DFT results

vdW-DF-cx gives a (100)-oriented surface of monoclinic Pd7Cu5 (C2/m) (thickness t = 3.6 Å) (remark: doubtful) a density of states within about 0.2 eV of the Fermi level of 1.225 states/eV per atom.

PET-OMAD-S (machine-learned potential) gives Sn substituting for Bi in Au7Bi (Fm-3m) (1 in 4) a substitution energy of -0.72 eV.

DFT-r2SCAN gives the (100) surface of Fe2RhAu (I4/mmm) (5.7 Å film) a work function of 4.72 eV.

DFT-PBEsol gives orthorhombic Ni5Al3 (Cmmm) a volume of 11.3 Å³/atom.

HSE06+D3(BJ) predicts that hexagonal Ta4SbS7 (P-6m2) (middle impurity pair) (remark: doubtful: it includes the strain energy of another functional's geometry) has an interaction energy of the pair (negative for attraction) of -0.048 eV.

DFT-PBEsol predicts that a (11-20)-oriented surface of rhombohedral MgLaSc2Pd4 (R-3m) (thickness t = 4.6 Å) has a density of states within about 0.2 eV of the Fermi level of 0.740 states/eV per atom.

DFT-HSE06 gives Zn substituting for Co in TaNbCo (Fmmm) (1 in 12) a substitution energy of 0.64 eV.

BLYP+D3 predicts that a (100)-oriented surface of tetragonal In2Se5 (I4/m) (thickness t = 7.3 Å) has a calculated smallest direct gap of 1.837 eV.